First-principles data

* AlCl3 adsorbed on bare Si0.5Ge0.5(100), with buckled dimers (p(2×2)), coverage 0.82 per nm², intact: HSE06-D3//r2SCAN+rVV10 (remark: the same calculation in r2SCAN+rVV10 missed its lab check; one random arrangement of the alloy; counts from the monomer, though the vapour can be largely dimers) binding energy to the surface (negative if bound) -2.22 eV
* AlCl₃(ads) on CoAl(110) with Al/Co termination: r2SCAN+rVV10//rev-vdW-DF2 (remark: the same calculation in rev-vdW-DF2 missed its lab check; some starts fell apart, so it may be short-lived; the slab's lower magnetic state isn't used) ΔE_ads (negative for stable adsorption) -2.07 eV, formation energy (reference species: Al(s), HCl(g), H₂(g)) -5.19 eV
* CH₃ adsorbate on a NiAl(110) slab with Al/Ni termination and 2.4 preadsorbed C5H5 per nm², 1.64 nm² of surface per periodic cell: RPBE//rev-vdW-DF2 (remark: the same calculation in rev-vdW-DF2 missed its lab check on clean surfaces; the search may have missed a lower arrangement of the layer) ΔE_ads (negative for stable adsorption) -0.87 eV
* adsorbed Si₂H₆ on Si-terminated NbSi₂(101̄2): rev-vdW-DF2 (remark: this method missed its lab check; some starts fell apart, so it may be short-lived) ΔE_ads (negative for stable adsorption) -0.98 eV, E_form using SiH₄ gas and H₂ gas as references -0.87 eV
* SiI₂(CH₃)₂* on Cu(111): r2SCAN+rVV10//rev-vdW-DF2 (remark: the same calculation in rev-vdW-DF2 missed its lab check) ΔE_ads (negative for stable adsorption) -0.99 eV, formation energy (gas-phase reference states: CH₄, SiH₄, HI, H₂) -2.18 eV
* CH₂F₂* on Ir(211): RPBE//rev-vdW-DF2 (remark: the same calculation in rev-vdW-DF2 missed its lab check) ΔE_ads (negative for stable adsorption) 0.11 eV, E_f [HF(g)/CH₄(g)/H₂(g) reference] 2.02 eV
* MeCpH adsorbed on Si-terminated PtSi(011) (axes b < a < c), MeCpH: 1-methylcyclopentadiene: RPBE//rev-vdW-DF2 (remark: the same calculation in rev-vdW-DF2 missed its lab check) ΔE_ads (negative for stable adsorption) -1.01 eV, E_form using CH₄ gas and H₂ gas as references 6.12 eV
* MoOBr₂ adsorbed on O-precovered Mo(110) with 8.0 O atoms per nm², 1.12 nm² of surface per periodic cell: r2SCAN+rVV10//rev-vdW-DF2 (remark: the same calculation in rev-vdW-DF2 missed its lab check on clean surfaces) ΔE_ads (negative for stable adsorption) -4.08 eV
* AlCl₃ on wurtzite-type ZnO(101̄0) bearing 3.0 singly coordinated OH, 3.0 bridging OH and 3.0 molecular H₂O per nm², coverage 0.75 × 10¹⁴ cm⁻², molecular state: r2SCAN+rVV10 (remark: not checked against measurements; counts from the monomer, though the vapour can be largely dimers; a bond of the surface opens) binding energy to the surface (negative if bound) -2.71 eV
* BuSH adsorbed on hydroxylated monoclinic HfO2(-111), with 2.3 terminal OH and 2.3 bridging OH per nm², coverage 0.76 × 10¹⁴ cm⁻², molecular state: RPBE-D3//r2SCAN+rVV10 (remark: not checked against measurements) binding energy to the surface (negative if bound) -1.09 eV
* HCOOH adsorbed on amorphous SiO₂ with 2.1 OSiMe3 and 2.1 OH per nm², coverage 0.69 × 10¹⁴ cm⁻², molecular state: HSE06-D3//r2SCAN+rVV10 (remark: not checked against measurements; distant slab atoms move, so it may depend on the cell's size; one small patch, and a learned potential made the glass; the surface is metastable, as it has a lower form; at best metastable, as a reacted form is lower in r2SCAN+rVV10) binding energy to the surface (negative if bound) -0.64 eV
* CH4 adsorbed on fluorinated α-Al2O3(0001), with 15.3 bridging F per nm², coverage 0.73 per nm², intact: RPBE-D3//r2SCAN+rVV10 (remark: not checked against measurements) binding energy to the surface (negative if bound) -0.13 eV
* acetic acid adsorbed on fluorinated bixbyite In2O3(111), with 3.4 bridging F per nm², coverage 0.56 × 10¹⁴ cm⁻², molecular state: HSE06-D3//r2SCAN+rVV10 (remark: not checked against measurements) binding energy to the surface (negative if bound) -1.52 eV
* octafluorocyclobutane adsorbed on bare CoSi2(111), ending in a Si-Co-Si trilayer, coverage 0.91 × 10¹⁴ cm⁻², molecular state: vdW-DF2 (remark: not checked against measurements) binding energy to the surface (negative if bound) -0.31 eV
* BuOH adsorbed on β-Si3N4(0001) with 6.0 NH2 and 6.0 NH per nm², coverage 0.67 × 10¹⁴ cm⁻², molecular state: RPBE-D3//r2SCAN+rVV10 (remark: not checked against measurements) binding energy to the surface (negative if bound) -0.71 eV
* HfCp(NMe2)3 adsorbed on hydroxylated hexagonal La2O3(0001), with 10.0 OH per nm², coverage 0.83 × 10¹⁴ cm⁻², molecular state: ωB97M-V//r2SCAN+rVV10 (remark: not checked against measurements; one of several forms of this termination; the surface is metastable, as it has a lower form) binding energy to the surface (negative if bound) -1.43 eV
* SiI₃OH on tetragonal MoSi₂(112) with Si termination: RPBE//rev-vdW-DF2 (remark: the same calculation in rev-vdW-DF2 missed its lab check) ΔE_ads (negative for stable adsorption) 0.12 eV, formation energy (gas-phase reference states: H₂O, SiH₄, HI, H₂) -2.30 eV
* HfCp2Cl2 adsorbed on Si(100)-(2×1), with one H on each dimer atom, coverage 0.85 × 10¹⁴ cm⁻², molecular state: r2SCAN+rVV10 (remark: not checked against measurements) binding energy to the surface (negative if bound) -0.56 eV
* hexafluoroacetylacetone (enol) adsorbed on chlorinated rutile TiO2(110), with 2.6 terminal Cl and 2.6 bridging Cl per nm², coverage 0.87 × 10¹⁴ cm⁻², molecular state: HSE06-D3//r2SCAN+rVV10 (remark: not checked against measurements; depends on the slab's thickness) binding energy to the surface (negative if bound) -1.10 eV
* RuOF adsorbed on N-precovered Ru(0001) with 5.9 N atoms per nm², 1.02 nm² of surface per periodic cell: rev-vdW-DF2 (remark: this method missed its lab check on clean surfaces) ΔE_ads (negative for stable adsorption) -3.93 eV, E_ads − E_ads(clean surface), positive if weaker 1.04 eV
* O3 adsorbed on Ge(100)-(2×1), with one OH and one H on each dimer, and every OH on the same side of the row, coverage 0.78 per nm², intact: r2SCAN+rVV10 (remark: not checked against measurements; at best metastable, as a reacted form is lower in r2SCAN+rVV10; a bond of the surface opens) binding energy to the surface (negative if bound) -1.34 eV
* NH3 adsorbed on hydroxylated tetragonal SrTiO3(001), SrO-ended, with 3.3 OH that bridge two Sr and 3.3 lattice OH per nm², coverage 0.83 per nm², intact: rev-vdW-DF2//r2SCAN+rVV10 (remark: not checked against measurements; the real surface's reconstruction is left out; the surface is metastable, as it has a lower form) binding energy to the surface (negative if bound) -0.59 eV
* HfCp(NMe2)3 adsorbed on TiN(111), with a full layer of O in the places of the next N, and H on one O in three, coverage 0.62 × 10¹⁴ cm⁻², molecular state: r2SCAN+rVV10 (remark: not checked against measurements; an idealized termination; at best metastable, as a reacted form is lower in r2SCAN+rVV10) binding energy to the surface (negative if bound) -1.00 eV
* AlH2(EtCp) adsorbed on Al-terminated RuAl(100): RPBE//rev-vdW-DF2 (remark: the same calculation in rev-vdW-DF2 missed its lab check) ΔE_ads (negative for stable adsorption) -1.50 eV, formation energy (reference species: Al(s), CH₄(g), H₂(g)) 7.15 eV
* EtI adsorbed on bare Co(0001), coverage 1.19 × 10¹⁴ cm⁻², molecular state: rev-vdW-DF2 (remark: the same calculation in r2SCAN+rVV10 missed its lab check; at best metastable, as a reacted form is lower in r2SCAN+rVV10) binding energy to the surface (negative if bound) -1.06 eV
* SiMe2(NMe2)2 adsorbed on diamond(100)-(2×1), with one H on each dimer atom, coverage 0.99 per nm², intact: r2SCAN+rVV10 (remark: not checked against measurements) binding energy to the surface (negative if bound) -0.52 eV
* BH₃* on Rh(111): RPBE//rev-vdW-DF2 (remark: the same calculation in rev-vdW-DF2 missed its lab check) ΔE_ads (negative for stable adsorption) -2.04 eV
* SiH2(NMe2)2 adsorbed on hydroxylated monoclinic ZrO2(-111), with 4.5 bridging OH per nm², coverage 0.75 × 10¹⁴ cm⁻², molecular state: rev-vdW-DF2//r2SCAN+rVV10 (remark: not checked against measurements; a bond of the surface opens) binding energy to the surface (negative if bound) -1.42 eV
* SiH₃OCH(CH₂N(CH₃)₂)(CH₃)/Si-terminated NiSi₂(111): RPBE//rev-vdW-DF2 (remark: the same calculation in rev-vdW-DF2 missed its lab check; some starts fell apart, so it may be short-lived) ΔE_ads (negative for stable adsorption) 0.47 eV, formation energy relative to CH₄(g), NH₃(g), H₂O(g), SiH₄(g) and H₂(g) 5.73 eV
* substrate-free MoS₂ monolayer with sulfur vacancies on 1/16 of its top-face S sites and adsorbed Si₂H₆, coverage 0.72 × 10¹⁴ cm⁻², molecular state: r2SCAN+rVV10 (remark: not checked against measurements; at best metastable, as a reacted form is lower in r2SCAN+rVV10) binding energy to the surface (negative if bound) -0.34 eV
* tricarbonyl(2,3-dimethylbutadiene)ruthenium adsorbed on W(110), with half a layer of O in threefold hollows (2×1), coverage 0.88 × 10¹⁴ cm⁻², molecular state: r2SCAN+rVV10 (remark: not checked against measurements; at best metastable, as a reacted form is lower in r2SCAN+rVV10) binding energy to the surface (negative if bound) -1.82 eV
* TaCl₅ on AlN(0001) terminated by a 3:1 mix of NH₂ and NH₃ on the top Al atoms, coverage 1.00 × 10¹⁴ cm⁻², molecular state: ωB97M-V//r2SCAN+rVV10 (remark: not checked against measurements; the slab has an unscreened polarization field) binding energy to the surface (negative if bound) -0.75 eV